formula  symmetry  system  theory  remark  result
Sn2Cr5ScC2  #139  -  DFT-r2SCAN  -  N(E) within ~0.2 eV of E_F 0.788 states/eV per atom; near-E_F spin polarization 39.60 %; highest spin moment of any atom 2.979 μ_B
HfTe2  #164  (0001) plane strained biaxially by +2%  rev-vdW-DF2  -  N(E) within ~0.2 eV of E_F 0.185 states/eV per atom; average Fermi velocity 3.507 10⁵ m/s; strain energy 6.800 meV per atom; half-trace of the in-plane stress tensor (compression negative) 1.755 GPa
IrCaO3  #63  pressurized to 16 GPa  optB88-vdW  doubtful  N(E) within ~0.2 eV of E_F 0.629 states/eV per atom; highest spin moment of any atom 0.000 μ_B
sudburyite (PdSb)  P63/mmc  -  DFT-PBEsol  -  N(E) within ~0.2 eV of E_F 0.438 states/eV per atom; average Fermi velocity 8.186 10⁵ m/s
NiRuHf2  #123  (001) in-plane biaxial strain of +2%, no out-of-plane cell relaxation  LDA+SOC  -  N(E) within ~0.2 eV of E_F 0.737 states/eV per atom
TaZrC2  #166  -  rev-vdW-DF2  -  N(E) within ~0.2 eV of E_F 0.279 states/eV per atom; average Fermi velocity 7.370 10⁵ m/s
Ru3Ir  Pmm2  +4.5% biaxial strain in the (001) plane  DFT-PBEsol  -  N(E) within ~0.2 eV of E_F 0.979 states/eV per atom
WSiC2  #186  (11-20) plane strained biaxially by -1%  DFT-PBE  -  N(E) within ~0.2 eV of E_F 0.451 states/eV per atom
NiMnP  #189  (0001) plane strained biaxially by +3%  RPBE  -  N(E) within ~0.2 eV of E_F 0.688 states/eV per atom; near-E_F spin polarization -71.23 %; highest spin moment of any atom 2.296 μ_B
Pt2Si  #194  -  WC  -  N(E) within ~0.2 eV of E_F 0.375 states/eV per atom
CrYKO3  #44  -  DFT-PBE  not the ground state  N(E) within ~0.2 eV of E_F 0.366 states/eV per atom; near-E_F spin polarization 67.90 %; highest spin moment of any atom 3.093 μ_B
SnTaBa2O6  #123  (100) plane strained biaxially by +1.2%  DFT-PBE  -  N(E) within ~0.2 eV of E_F 0.094 states/eV per atom